Computed values

According to DFT (r2SCAN), Ca(N3)2 (Fddd) has an E_form of -0.20 eV atom⁻¹. Experimentally, it has a formation enthalpy of 3.5 kcal/mol (298 K).